DFT results

compound & space group & case & theory & remark & result \\
\hline
Co & No. 194 & free-standing (0001) nanofilm (thickness 0.79 nm), 4 monolayers & PBEsol & a lower magnetic state may have been missed & max. site magnetic moment 1.70 Bohr magnetons; minimum local magnetic moment (negative if antiparallel to the largest) 1.62 Bohr magnetons; net total of the atom-resolved magnetic moments (4-atom cell) 6.64 Bohr magnetons \\
Ru & No. 194 & free-standing (10$\bar{1}$0) nanofilm (thickness 0.7 nm), atomic layers: 6, termination: Ru on both faces, cut 0.78 Å above the adjacent layer, top-face adsorbate: ordered H, 8.7 at./nm² & r2SCAN & magnetic here, unlike the bulk, perhaps spuriously; functionals differ widely on its moments & max. site magnetic moment 0.34 Bohr magnetons; minimum local magnetic moment (negative if antiparallel to the largest) -0.02 Bohr magnetons; net total of the atom-resolved magnetic moments (7-atom cell) 0.55 Bohr magnetons \\